O8SnW3 [Immm, No. 71] by DFT-PBE (remark: doubtful: the cell and its end members may not have kept one structure) => excess enthalpy over a mechanical mixture of P42/mnm SnO2 and P42/mnm WO2 94.57 meV/atom